Simulation summary

r2SCAN+D3(BJ) gives monoclinic yttrium fluoroselenide (YSeF) (space group C2/m) a mean first-shell distance at the Y site of 2.308 Å.
rev-vdW-DF2 gives trigonal Ge₂S₃Te (space group P3m1) a cell volume per atom of 22 Å³/atom.